First-principles data

Σ21 (541)[-111] symmetric tilt grain boundary in fcc Rh by r²SCAN (remark: a lower structure may exist) => nearest-neighbor Rh-Rh distance (shortest) 2.34 Å